Computed values

According to r²SCAN+rVV10, LaTiSb3 [Pbcm] has a 5d-projected electron count per La site in the occupied bands of 2.2, a 4f-projected electron count per La site in the occupied bands of 0.2, an E<sub>F</sub>-referenced center of mass of the occupied La 4f partial DOS of -1.69 eV, a 3d-projected electron count per Ti site in the occupied bands of 2.9, an E<sub>F</sub>-referenced center of mass of the occupied Ti 3d partial DOS of -1.69 eV and a 5s-projected electron count per Sb site in the occupied bands of 1.6.
According to r2SCAN, Mo<sub>2</sub>Mn<sub>4</sub>Al<sub>3</sub>C<sub>3</sub> [C2/c, no. 15] has a V<sub>zz</sub>(Mo) of 5.40 ×10²¹ V/m², a η of the EFG at Mo of 0.13, a magnitude of e²qQ/h at the Mo site of 2.87 MHz and a highest pure quadrupole resonance frequency of molybdenum of 0.859 MHz.
According to r²SCAN+U, Li<sub>2</sub>CrTc<sub>3</sub>O<sub>8</sub> [R3m, no. 160] has an average QTAIM charge of Li of 0.90 e, an average QTAIM charge of Cr of 1.85 e, an average QTAIM charge of Tc of 1.80 e and an average QTAIM charge of O of -1.13 e.
According to r²SCAN+rVV10, HfNbSe<sub>4</sub> [P2/m, no. 10] has a CIELAB lightness L* of 62, a colour parameter a* of 7, a CIELAB yellow-blue coordinate b* of 10 and a CIELAB chroma of 12.